[r²SCAN] CdBe4Te5 in I-4m2: λ (r2SCAN, 0.1 holes/atom) = 0.28, r2SCAN logarithmically averaged phonon energy ħω_log at a doping of 0.1 holes per atom = 15.7 meV, T_c (anisotropic, r2SCAN, 0.1 holes/atom) = 0.1 K, r2SCAN-calculated critical temperature for superconductivity at a hole doping level of 0.1 per atom = 0.0 K
[r²SCAN+rVV10] ZnBe2Se3 in Imm2: E_f = -0.89 eV/atom
[r²SCAN+rVV10] CaBi2Te4 in R-3m: atomic volume = 34.5 Å3/atom
[r²SCAN, at 300 K with vibrations] ordered Mg0.5Hg0.5SiAs2 in I-4: mean atomic volume at T = 300 K (r²SCAN, lattice vibrations included) = 23.85 Å3/atom